e + IrCl₃(OH) → OH + IrCl₃+ + 2e (dissociative ionization, gas phase)
functional: r2SCAN-D4//ωB97X-D3(BJ)
remark: not checked against measurements; a ground state's spin is unsure
thermodynamic threshold energy at 0 K: 12.02 eV

the gas-phase dissociative electron attachment e⁻ + Ge(SiMe3)Cl3 → GeCl3⁻ + SiMe3
functional: B2GP-PLYP-D3(BJ)//ωB97X-D3(BJ)
remark: not checked against measurements
thermodynamic threshold energy at 0 K: -0.33 eV

gas-phase dissociative ionization e⁻ + GeCl2(NEtMe) → GeCl2 + NEtMe⁺ (rearranged) + 2 e⁻
functional: PBE0-D3(BJ)//ωB97X-D3(BJ)
remark: not checked against measurements
thermodynamic threshold energy at 0 K: 6.51 eV

gas-phase dissociative ionization e⁻ + Zn(Me-amd)2 → Zn(Me-amd)⁺ + Me-amd + 2 e⁻, Me-amd: N,N'-dimethylacetamidinato
functional: PBE0-D3(BJ)//ωB97X-D3(BJ)
remark: not checked against measurements
thermodynamic threshold energy at 0 K: 10.12 eV

gas-phase ion-pair formation e⁻ + TaF5(NHMe2) → TaF4(NHMe2)⁺ + F⁻ + e⁻
functional: r2SCAN-D4//ωB97X-D3(BJ)
remark: not checked against measurements
thermodynamic threshold energy at 0 K: 9.23 eV

dissociative electron attachment to gas-phase InOI yielding O⁻ and InI
functional: B2GP-PLYP-D3(BJ)//ωB97X-D3(BJ)
remark: not checked against measurements
thermodynamic threshold energy at 0 K: 0.98 eV

gas-phase dissociative ionization e⁻ + SiMe2(OH)2 → SiMe(OH)2 + CH3⁺ + 2 e⁻
functional: r2SCAN-D4//ωB97X-D3(BJ)
remark: not checked against measurements
thermodynamic threshold energy at 0 K: 13.87 eV

gas-phase dissociative ionization e⁻ + SiMe3(OCH2CF3) → SiMe2(OCH2CF3)⁺ (rearranged) + CH3 + 2 e⁻
functional: r2SCAN-D4//ωB97X-D3(BJ)
remark: not checked against measurements
thermodynamic threshold energy at 0 K: 9.67 eV